DFT results

| Compound | System | Functional | Remark | Result |
|---|---|---|---|---|
| Ga on Hf's site near the interface of amorphous HfO2 on amorphous In3GaZn2O8 | 5.8 Å into the amorphous HfO2 from interface 2, at a site bonded to 6 O | TASK | one site in one model; a metastable level in HSE06; the same calculation in HSE06 missed its lab check | 0/-1 trap level above the valence band edge of amorphous In3GaZn2O8 0.06 eV |
| C on O's site near the interface of amorphous Al2O3 on amorphous In3GaZn2O8 | 5.3 Å into the amorphous In3GaZn2O8 from interface 1 | HISS | one site in one model; one charge is only metastable; includes a wider rearrangement of the stack; an unsure charge correction; the same calculation in HSE06 missed its lab check | +6/+5 trap level above the valence band edge of amorphous In3GaZn2O8 5.90 eV |